First-principles data

Task: estimate the r²SCAN result for Ti3Sn (Pmmn) (on the lattice of Ti3Al).
Answer: electron-phonon coupling constant λ 0.761 and electrons' mean free path at 300 K 1.805 nm